When LaY$_{2}$AlO$_{6}$ (space group Pmn2$_{1}$, No. 31) is calculated with DFT-r2SCAN, the average electron effective mass is 0.53 m_e.
When anti-Ruddlesden–Popper Ca$_{4}$As$_{2}$O (space group I4/mmm, No. 139) (+2% [001] uniaxial strain, lateral dimensions fixed) is calculated with DFT-PBEsol, the average electron effective mass is 0.26 m_e.
We ran rVV10 on RbKAl$_{2}$F$_{8}$ (space group Cmmm, No. 65) and found that its average electron effective mass is 0.50 m_e.
When ScGaSi$_{2}$O$_{7}$ (space group C2, No. 5) is calculated with DFT-PBE, the average electron effective mass is 0.66 m_e.
When MgCdW$_{2}$O$_{8}$ (space group P2, No. 3) (uniaxial strain ε = +2.4% along [001]) is calculated with DFT-PBEsol, the average electron effective mass is 2.63 m_e.
We ran rev-vdW-DF2 on Ni$_{2}$Cl$_{3}$Br (space group C2/m, No. 12) (+2% biaxial strain parallel to (001)) (remark: doubtful) and found that its average electron effective mass is 1.20 m_e.
When ZnAl6SnN8 (space group Pm) (-4.5% uniaxial strain along [010], other dimensions held) is calculated with DFT-PBE, the average electron effective mass is 0.28 m_e.
When MgHgIn$_{4}$S$_{8}$ (space group F$\bar{4}$3m, No. 216) is calculated with DFT-PBEsol, the average electron effective mass is 0.10 m_e.
We ran DFT-PBE on A-lanthanum oxide ((0001)-plane biaxial strain: +3%, cell clamped out of plane) and found that its average electron effective mass is 1.40 m_e.
We ran DFT-PBEsol on Sc3InN4 (space group R-3m) (-3% biaxial strain in the (0001) plane) and found that its average electron effective mass is 0.38 m_e.
We ran PBE+D4 on In6GaAlN8 (space group P3m1) (-4.5% uniaxial strain along [0001]) and found that its average electron effective mass is 0.07 m_e.
We ran DFT-PBE on CuGaW2O8 (space group P2) (-2% uniaxial strain along [100]) (remark: doubtful: the differences between the cells may be largely numerical noise or rounding) and found that its average electron effective mass is 1.57 m_e.